Simulation summary

compound	space group	theory	lowest q = 0 optical phonon frequency ν_opt (minus sign if imaginary) [1/cm]
MgCdSn₂P₄	I4̄	DFT (PBEsol)	66.18